- A-type Y2O3 (space group P-3m1, #164), (11-20) biaxial strain, ε = +2%: MS2 E_strain 6.314 meV per atom, half-trace of the in-plane stress tensor (compression negative) 3.968 GPa
- ScV2N2Br (space group P-6m2), +1.5% uniaxial strain along [1-100]: PET-OMat-S (machine-learned potential) E_strain 2.120 meV per atom, uniaxial stress (tension positive) 3.353 GPa
- TaWN2 (space group P3m1, #156), (0001) biaxial strain, ε = +3%: SevenNet-0 (machine-learned potential) E_strain 27.99 meV per atom, half-trace of the in-plane stress tensor (compression negative) 11.03 GPa
- NaLaTa2O6 (space group P4/mmm, #123), (110) biaxial strain, ε = +2%: PET-OMAD-S (machine-learned potential) E_strain 7.630 meV per atom, half-trace of the in-plane stress tensor (compression negative) 4.351 GPa
- B2 LuIr (space group Pm-3m, #221), +1% biaxial strain in (001), no Poisson relaxation: PET-OMat-S (machine-learned potential) E_strain 3.742 meV per atom, half-trace of the in-plane stress tensor (compression negative) 3.119 GPa
- ordered Ge0.75Si0.25O2 (space group C2, #5), +1.6% biaxial strain in (010), no Poisson relaxation: PET-MAD-S 1.6+D3(BJ) (machine-learned potential) E_strain 1.105 meV per atom, half-trace of the in-plane stress tensor (compression negative) 0.779 GPa
- ordered Si0.5Ge0.5 (space group P6_3mc, #186), +1.5% shear, axes [11-20] and [1-100]: PET-OMat-S (machine-learned potential) E_strain 0.756 meV per atom, shear stress τ 0.750 GPa
- FeCo3 (space group Cmmm, #65), +0.75% [001] uniaxial strain: EAM (force field) E_strain 0.140 meV per atom, uniaxial stress (tension positive) 0.837 GPa
- InGa5N6 (space group Cm, #8), (001) biaxial strain, ε = -2%: GFN1-xTB (tight binding) E_strain 5.502 meV per atom, half-trace of the in-plane stress tensor (compression negative) -3.316 GPa
- Ru2Co3Cu5 (space group P-6m2, #187), (10-10) biaxial strain, ε = +2%: PET-OMat-S (machine-learned potential) E_strain 8.644 meV per atom, half-trace of the in-plane stress tensor (compression negative) 5.543 GPa
- Hf2Ti5N7 (space group Immm, #71), (001) biaxial strain, ε = -1.2%: GFN1-xTB (tight binding) E_strain 2.639 meV per atom, half-trace of the in-plane stress tensor (compression negative) -4.910 GPa
- HfNb2N3 (space group I4/mmm, #139), (110) biaxial strain, ε = +1%: MACE-MPA-0 (machine-learned potential) E_strain 4.163 meV per atom, half-trace of the in-plane stress tensor (compression negative) 5.695 GPa
- orthorhombic NiGe, (001) biaxial strain, ε = +0.75%: PET-OMAD-S (machine-learned potential) E_strain 0.989 meV per atom, half-trace of the in-plane stress tensor (compression negative) 1.590 GPa
- Cs2NaInCl6 (space group Fm-3m, #225), +1.6% biaxial strain in (001), no Poisson relaxation: GGA-PBEsol E_strain 1.893 meV per atom, half-trace of the in-plane stress tensor (compression negative) 0.761 GPa
- Ga3AlN4 (space group Cm), -1% biaxial strain in the (001) plane: GGA-PBE E_strain 2.611 meV per atom, half-trace of the in-plane stress tensor (compression negative) -3.576 GPa
- Cu3NbSe3S (space group R3m), -1% biaxial strain in the (11-20) plane: PET-MAD-S 1.6 (machine-learned potential) E_strain 1.118 meV per atom, half-trace of the in-plane stress tensor (compression negative) -0.791 GPa